Simulation summary

the potassium carbide KC9 [C2/m, #12] was studied in r²SCAN+rVV10, where its crystal density equals 1.96 g/cc, its ΔE vs. competing phases equals 10 meV atom⁻¹, its cohesive energy E_c equals 7.06 eV/atom and its total DOS at the Fermi energy equals 0.24 per eV per atom.
perovskite InCrO3 was studied in r²SCAN+rVV10, where its ΔE_f equals -2.17 eV/atom.
the sodium magnesium boride NaMg2B2 [P6_3/mmc, #194] was studied in r²SCAN, where its volume equals 15.8 Å^3/atom.
Within r²SCAN+rVV10, BaPt2O4 [C2/m] is found to have a net spin moment of 0.00 Bohr magnetons per atom.
Within HSE06, Cs3ScF6 [R-3c] is found to have a computed band gap of 8.19 eV.
MgAu(CN)3 [P2_1/m, #11] was studied in r²SCAN, where its crystal density equals 3.80 g/cc, its ΔE vs. competing phases equals 392 meV atom⁻¹ and its cohesive energy E_c equals 5.28 eV/atom.
the potassium gadolinium fluoride KGdF4 [P-6, #174] was studied in r²SCAN, where its volume equals 14.0 Å^3/atom.
intermetallic LiMgNiIn [F-43m, #216] (species: O2) was studied in r²SCAN, where its −ΔE_rxn for O2 uptake equals 11.59 eV per molecule and its O2 uptake by weight in the first reaction step equals 4.7 %.
Within r²SCAN+rVV10, Na3Mn3SbP2 [P4/nmm, #129] is found to have a computed band gap of 0.57 eV.
Within HSE06+D3, K2PbO2 (potassium plumbite) [Cm, #8] is found to have a ΔE_f of -1.27 eV/atom.
Within r²SCAN, the lithium osmium fluoride LiOsF6 [R-3, #148] is found to have a volume of 12.5 Å^3/atom.
Within GGA-PBE, the cesium gadolinium sulfide Cs5GdS4 [C2/c, #15] is found to have a ΔE_f of -1.34 eV/atom.